[RPBE on rescaled r²SCAN geometries] Mo (Im-3m), (100) cleavage through a layer of substitutional Be on Mo sites, 2.52 Be per nm² or 1 per 4 primitive cells of the plane, neutral cell, cut between atomic planes 1.58 Å apart (remark: not checked against measurements; may be of another magnetic state): change in the rigid work of separation per Be atom (from the pure crystal's) = -1.31 eV, peak traction (in rigid separation, estimated at r2SCAN's peak opening) = 35.7 GPa, relative change in the peak traction (from the pure crystal's, estimated at r2SCAN's peak opening) = -3.9 %